First-principles data

[PBE+D3] Li2AuCl3 (P-3m1): formation energy per atom = -1.23 eV per atom
[LDA] Ba2TiSnO6 (P4/mmm): formation energy per atom = -3.07 eV per atom
[rev-vdW-DF2] Nb3Ir3SnGeSi2 (Pm): formation energy per atom = -0.33 eV per atom
[MACE-MPA-0 (machine-learned potential)] Cd2HgS3 (P3m1): formation energy per atom = -0.48 eV per atom